DFT results

At the PBEsol+U level, rhombohedral nickel oxide (NiO) (R-3m, no. 166) shows a largest spin moment on one atom of 1.694 μB. Measurements on NiO (R-3m) find an ordered moment of 2 μB (rhombohedral, for Ni, neutron diffraction).
At the MACE-MPA-0 (machine-learned potential) level, rhombohedral scandium zinc oxide (Sc2ZnO4) (R3m, no. 160) shows an elastic constant C44 of 54.71 GPa, a Poisson's ratio (Hill average) of 0.332, a longitudinal speed of sound in a polycrystal of 7.311 km/s, a transverse speed of sound in a polycrystal of 3.666 km/s and an elastic Debye temperature of 526.1 K.
According to GGA-PBEsol, RbMg4YAs4 (P2/m) has a hole mass (harmonic mean over directions) of 0.220 m_e.
According to GGA-PBE, tetragonal intermetallic Fe13Mn3 (P4/mmm, no. 123) has a density of states within about 0.4 eV of the Fermi level of 1.095 states/eV per atom, a spin polarisation near the Fermi level of 42.26 % and a largest spin moment on one atom of 2.326 μB.